Calculated properties

splitting of adsorbed N2 into 2 adsorbed nitrogen atoms on the iridium (111) surface carrying 7.8 NH species per square nanometer, 1.03 nm² cell; harmonic transition-state theory on optB88-vdW//rev-vdW-DF2 (remark: the same calculation in rev-vdW-DF2 missed its lab check on clean surfaces' barriers; the layer rearranges into a higher form than its reference, and a lower one may exist); log10 of the forward rate constant in s⁻¹ (200 °C) -25.9; log10 of the forward rate constant in s⁻¹ (300 °C) -19.2; log10 of the forward rate constant in s⁻¹ (400 °C) -14.6; log10 of the backward rate constant in s⁻¹ (300 °C, per site at unit coverages) -2.5; log10 of the reaction probability per collision from the gas (300 °C, if the layer doesn't block it) -31.8
a-In2O3, O atom (neighbours In at 2.10 Å (which has 5 O), In at 2.17 Å (5 O), In at 2.27 Å (5 O), In at 2.39 Å (6 O); 2.72 Å from the defect) at an O vacancy (charge 0; the missing O was bonded to 4 In; nearest metals In at 2.0 Å, In at 2.0 Å, In at 2.4 Å, In at 2.7 Å and In at 4.0 Å), 1 eV broadening, energy scale calibrated to ZnO's measured peak; LAK with a full core hole on r2SCAN geometries (remark: not checked against measurements; a learned potential made the glass; it may ionize in a larger cell); peak cross-section of the O K-edge absorption (1st of 3 peaks) 1.14 Mb; peak cross-section of the O K-edge absorption (2nd of 3 peaks) 0.62 Mb; peak cross-section of the O K-edge absorption (3rd of 3 peaks) 0.36 Mb
a-In–Ga–Zn–O with cation ratio In:Ga:Zn = 5:1:3, O atom (bonded to 4 In; 2.54 Å from the defect) at an O vacancy holding one H (charge +1; as H on metal; the missing O was bonded to 3 In and 1 Zn; nearest metals Zn at 1.8 Å, In at 2.2 Å, In at 2.3 Å, In at 2.5 Å and In at 3.6 Å); LAK on r2SCAN geometries (remark: such values missed their lab check; a learned potential made the glass); quadrupole coupling C_Q of ¹⁷O 2.47 MHz
decomposition of surface-bound CH2CH(CH)O to surface-bound CH2CH(C)O and hydrogen adatom on Mo(111); rev-vdW-DF2; C-H distance in the transition state (breaking bond) 1.56 Å; magnitude of the transition state's imaginary frequency (rigid slab) 911 cm-1; net Bader charge on the adsorbate in the transition state -2.07 e; zero-point correction to the forward barrier -0.13 eV
silanol-terminated SiO2(101) in the α-cristobalite structure, αOH = 4.9 OH/nm² (single silanols only), reaction O-TaCl4* + SiH4 → O-TaHCl3* + SiH3Cl (ligand swap with a co-reactant; following O-H* + TaCl5 → O-TaCl4* + HCl; the grafted Ta is bonded to one O and one OH of the surface), 1.63 nm² cell; transition-state theory on rev-vdW-DF2//r2SCAN+rVV10 (remark: not checked against measurements); log10 of the rate of crossing the barrier in s⁻¹ (from the gas at 1 Torr, per free site, 100 °C) -7.5; log10 of the rate of crossing the barrier in s⁻¹ (from the gas at 1 Torr, per free site, 200 °C) -5.2; log10 of the rate of crossing the barrier in s⁻¹ (from the gas at 1 Torr, per free site, 300 °C) -3.7; log10 of the rate of crossing the barrier in s⁻¹ (from the gas at 1 Torr, per free site, 400 °C) -2.6; log10 of the rate constant of crossing the barrier in s⁻¹ (from the adsorbed state, 100 °C) -1.6; log10 of the rate constant of crossing the barrier in s⁻¹ (from the adsorbed state, 200 °C) 1.2
a-In–Ga–Zn–O with cation ratio In:Ga:Zn = 4:1:1, Zn atom (neighbours O at 1.89, 1.99 and 2.11 Å; H at 1.66 Å; nearest metal Ga at 2.74 Å; 1.66 Å from the defect) at interstitial H (charge -1; as H on metal; nearest metals Zn at 1.7 Å, In at 2.1 Å, Ga at 2.2 Å, In at 3.2 Å and In at 3.7 Å); LAK on r2SCAN geometries (remark: such values missed their lab check; a learned potential made the glass; usually not the lowest form at this charge; includes a lasting rearrangement of the glass); quadrupole coupling C_Q of ⁶⁷Zn 32.1 MHz; field-gradient asymmetry η 0.77
a-SiOₓ (x = 1.75, Si40O70 model), one H2 molecule, at one cell's bottleneck, in a ring of 7 Si and 5 O atoms, centred 1.91 Å from the nearest atom of the undisturbed glass, closest contact H to O 2.19 Å, at the transition state; r2SCAN+rVV10 (remark: the glass is a bond-switching model); harmonic wavenumber of the guest with the glass held still (highest mode) 4460 cm-1; harmonic wavenumber of the guest with the glass held still (2nd highest mode) 800 cm-1; harmonic wavenumber of the guest with the glass held still (3rd highest mode) 450 cm-1; harmonic wavenumber of the guest with the glass held still (4th highest mode) 390 cm-1; harmonic wavenumber of the guest with the glass held still (5th highest mode) 360 cm-1
an interstitial O2 molecule in amorphous In-Zn oxide (In:Zn = 1:2), at a site beside a void where it rests at charge 0 as a triplet O2 molecule, with O bonded to In at 2.62 Å, and O bonded to no metal; r2SCAN (remark: a learned potential made the glass; not checked against measurements, and a related check on crystals missed; one site in one model); transition level below conduction band (0/-2) 0.31 eV; transition level below conduction band (0/-1) 0.46 eV; transition level below conduction band (-1/-2) 0.16 eV
reaction of [Zn(H2O)6]²⁺ with HS⁻ in water to give [Zn(HS)(H2O)4]⁺ and 2 H2O, ligand, in any protonation state: sulfide; ωB97M-V/C-PCM//B3LYP-D4 with no outer waters (remark: the same calculation in ωB97M-V/SMD missed its lab check); log10 of the binding constant at 25 °C 10.3
K_i in amorphous Ta2O5, Fermi level at mid-gap; r2SCAN (remark: not checked against measurements; a learned potential made the glass); most stable charge state 1 e
reaction NH3* → NH2* + H* on Ru(0001) precovered with 1.3 dmpd per nm², 1.59 nm² cell, dmpd: 2,4-dimethylpentadienyl; RPBE//rev-vdW-DF2 (remark: the clean surface's cell may differ in width); energy of the transition state less that on the clean surface, both relative to the gas 0.16 eV
aluminum- and yttrium-doped Pca2_1 Hf0.5Zr0.5O2 with the two dopants on 3.12% and 3.12% of the cation sites respectively and 1.56% of the O sites vacant for charge compensation, stress-free, one quasi-random Hf15Zr15AlYO63 cell, single domain, axis 1 the long one and 3 along the polarization as counted from fluorite; r2SCAN (remark: not checked against measurements); piezoelectric constant d33 -1.8 pm/V; piezoelectric constant d31 -4.5 pm/V; piezoelectric constant d32 -2.0 pm/V; piezoelectric constant d15 -3.5 pm/V; piezoelectric constant d24 9.3 pm/V; piezoelectric constant d33,f of a clamped film (along c) -3.56 pm/V
a-Ga2O3, O atom (bonded to 3 Ga; 3.04 Å from the defect) at interstitial H (charge -1; as a hydroxyl; nearest metals Ga at 2.4 Å, Ga at 2.7 Å, Ga at 2.8 Å, Ga at 2.9 Å and Ga at 3.1 Å); r2SCAN (remark: not checked against measurements; a learned potential made the glass; metals trap two of the electrons, and in HSE06 such forms are almost never as stable as charge +1; without the cell's charged background, about 0.2 eV higher per unit of positive charge; with the core hole its sign may differ); initial-state O 1s binding-energy shift (relative to its element's mean in the defect-free film) -0.13 eV; initial-state O 1s binding-energy shift (relative to the same atom without the defect) 0.03 eV
rock-salt magnesia, Cr_Mg center, charge +1, 3 unpaired electrons; PBEsol; on-site force constant of Cr (in any direction) 21.6 eV/Å²
C2H2 adsorbed on hydroxylated m-HfO2(-111), 2.3 terminal + 2.3 bridging OH nm⁻², coverage 0.76 per nm², intact; RPBE-D3//r2SCAN+rVV10 (remark: not checked against measurements; a bond of the surface opens); adsorption energy (negative if bound) -0.38 eV
gas-phase reaction TiCl4 → TiCl3 + Cl; a collision-limit estimate on r2SCAN-D4//PBE0-D3(BJ) (remark: not checked against measurements); log10 of an upper bound on the high-pressure rate constant in s⁻¹ (200 °C) -27.1; log10 of an upper bound on the high-pressure rate constant in s⁻¹ (300 °C) -19.4; log10 of an upper bound on the high-pressure rate constant in s⁻¹ (400 °C) -13.9
β-Si3N4 (space group P63/m), Ge on Si's site next to O on N's site, charge 0, spin 1/2, on the N site with 3 Si at a mean 1.73 Å, about Cs symmetry, nucleus: N with 2 Si at 1.72 Å and 1 Ge at 1.84 Å, 1.84 Å from the atom with the most spin; HSE06 (remark: this charge is never the stable one); principal ¹⁴N hyperfine value (smallest in size) 4.70 MHz; principal ¹⁴N hyperfine value (middle in size) 4.71 MHz; principal ¹⁴N hyperfine value (largest in size) 27.9 MHz; core-polarization part of the isotropic ¹⁴N hyperfine coupling -7.49 MHz
WOCl4_ads + AlH2_ads → WOCl3_ads + AlH2Cl_ads over W(110); harmonic transition-state theory on optB88-vdW//rev-vdW-DF2 (remark: the same calculation in rev-vdW-DF2 missed its lab check on barriers; close to its periodic image, so may depend on the cell's size; the barrier may be far too high, as the path may not begin at the reactant's lowest pose; only an estimate, as no saddle converged); log10 of the forward rate constant in s⁻¹ (200 °C, per site at unit coverages) 7.1; log10 of the forward rate constant in s⁻¹ (300 °C, per site at unit coverages) 8.2; log10 of the forward rate constant in s⁻¹ (400 °C, per site at unit coverages) 9.0; log10 of the backward rate constant in s⁻¹ (300 °C, per site at unit coverages) -3.1
the reaction SiCl3N(CH3)2* → N(CH3)2* + SiCl3* on Si-terminated TiSi(210) (axes b < c < a); RPBE//rev-vdW-DF2 (remark: not checked against measurements); reaction energy (each species adsorbed separately) -0.51 eV
borophosphosilicate glass with three B and two P to 14 Si (modelled as Si28B6P4O75), reaction B-O + NH3 → B-NH2 + H-O of one molecule with one B-O bond, at one 1.35 Å bond picked as typical, with the attacked B bonded to 3 O, and the leaving O to 1 B and 1 Si at an angle of 149° to the bond; PBE0-D3(BJ) on r2SCAN+rVV10 geometries (remark: the same calculation in r2SCAN+rVV10 missed its lab check on reaction energies; the glass is a bond-switching model); reaction energy (from the free gas and the empty glass, negative if favourable) 0.17 eV
amorphous In-Ga oxide (In:Ga = 3:1), Ga atom (bonded to 4 O; 2.82 Å from the defect) at an O vacancy holding two H (charge 0; as two H on metals; the missing O was bonded to 1 In and 2 Ga; nearest metals Ga at 1.8 Å, In at 2.2 Å, Ga at 2.5 Å, Ga at 2.9 Å and Ga at 3.5 Å); r2SCAN (remark: not checked against measurements; a learned potential made the glass; with the core hole its sign may differ); initial-state Ga 1s binding-energy shift (relative to its element's mean in the defect-free film) -0.02 eV; initial-state Ga 1s binding-energy shift (relative to the same atom without the defect) -0.10 eV
amorphous InGaZnO4 quenched at 3 K/ps, O atom (bonded to 1 In, 1 Ga and 1 Zn at 1.82 to 2.08 Å), defect-free, quenched sample 8; r2SCAN (remark: such values missed their lab check; a learned potential made the glass); quadrupole coupling C_Q of ¹⁷O 5.58 MHz; field-gradient asymmetry η 0.06
diamond cubic Si (space group Fd-3m), Sb on Si's site next to a vacancy of Si, charge -2, spin 1/2, about D3d symmetry, nucleus: Sb with 6 Si at 2.82 to 2.83 Å, part of the defect, 2.82 Å from the atom with the most spin; r2SCAN on HSE06 geometries (remark: probably depends on the cell's size; sensitive to the k-mesh); quadrupole coupling eQVzz/h of ¹²¹Sb -156 MHz; net spin on the atom (in its Voronoi cell) 0.061 electrons
Al_Hf at the 180° domain wall on (100) in polar orthorhombic HfO2 (space group Pca2_1), with the tetragonal pattern kept and the polar layers in register, charge -1, defect at (0.5, 0, 0.5) of the non-polar parent's cell, one defect per 51 Å² of wall; r2SCAN+rVV10; shortest bond of Al (at its best place at the wall) 1.83 Å; Bader charge of Al (at its best place at the wall) 2.59 e; shortest bond of Al (in its preferred domain) 1.89 Å; Bader charge of Al (in its preferred domain) 2.59 e
adsorbed Ru(CO)5 on the Ru/Si-terminated (110) surface of CsCl-type RuSi; optB88-vdW//rev-vdW-DF2 (remark: the same calculation in rev-vdW-DF2 missed its lab check); adsorption energy (negative if bound) -2.01 eV; formation energy (against Ru(s), CH4(g), H2O(g) and H2(g)) 7.82 eV
bare Ge(100) in the p(2×2) buckled-dimer reconstruction, surface Ge atom (bonded to 3 Ge, and to Si of the adsorbate; 0.4 Å below the adsorbate-free surface's top heavy atom) beside reacted SiH2Cl2 (split into ClH2Si (on Ge) and Cl (on Ge)), coverage 0.78 per nm²; r2SCAN on r2SCAN+rVV10 geometries (remark: other products may be lower); Bader charge of Ge (ground state) -0.12 e; Bader charge of Ge (with the core hole, counting its charge) -0.63 e
Mg–Re pair (neutral atoms, isolated), lowest electronic state found, spin-unrestricted; scalar-relativistic r2SCAN (remark: spin-contaminated, so the true ground state's may differ); net number of unpaired spins (1.8 Å apart) 3; net number of unpaired spins (2 Å apart) 3
bare Co(0001) slab, ethanol adsorbed, 0.84 nm² cell; optB88-vdW//r2SCAN+rVV10 (remark: not checked against measurements); molecular adsorption energy (negative if bound) -0.69 eV
gallium(III) nitride (space group P6_3mc), In_Ga at an (a+c)-type threading mixed dislocation, Burgers vector 1/3⟨11-23⟩, line along [0001], glide plane (1-100), lowest core structure found, one defect per 10.4 Å of line; r2SCAN; distance from In to its nearest atom (at the core, charge 0) 2.18 Å; Löwdin charge of In (at the core, charge 0) 0.97 e; distance of its best site from the core's centre (charge 0) 3.8 Å; excess Voronoi volume of its best site in the clean core (charge 0) 16.0 %
gaseous AsH2(NHtBu), name: (tert-butylamino)arsine; binary-encounter-Bethe (BEB) theory on Hartree-Fock orbitals with an ωB97M-V threshold (remark: not checked against measurements); electron-impact ionization rate coefficient (Maxwellian electrons, kT = 2 eV) 5.3e-16 m³/s; electron-impact ionization rate coefficient (Maxwellian electrons, kT = 3 eV) 3.9e-15 m³/s; electron-impact ionization rate coefficient (Maxwellian electrons, kT = 5 eV) 2.4e-14 m³/s; electron-impact ionization rate coefficient (Maxwellian electrons, kT = 10 eV) 1.2e-13 m³/s
t-phase ZrO2 (P42/nmc) with 6.25% Ca (cation-site basis) and 3.12% compensating O vacancies (O-site basis), stress-free, one quasi-random Zr30Ca2O62 cell; HSE06 (remark: not checked against measurements; the tetragonal cell is distorted, and is tetragonal only on average); computed band gap (counting any defect levels) 5.64 eV
He–Sr pair (neutral atoms, isolated), lowest electronic state found, relative to the separate atoms; scalar-relativistic ωB97M-V (remark: not checked against measurements); interaction energy (2.2 Å apart) 0.648 eV; interaction energy (2.4 Å apart) 0.455 eV; interaction energy (2.6 Å apart) 0.330 eV; interaction energy (2.8 Å apart) 0.238 eV; interaction energy (3 Å apart) 0.168 eV; interaction energy (3.25 Å apart) 0.104 eV